We ran r2SCAN with semicore states on an In atom (bonded to 4 O at 2.01 to 2.14 Å) in amorphous InGaZnO4 (cooled at 3 K/ps) (defect-free, quenched sample 3) (remark: such values missed their lab check, which had only other elements; a learned potential made the glass) and found that its ¹¹⁵In nuclear quadrupole coupling constant (C_Q) is 321 MHz.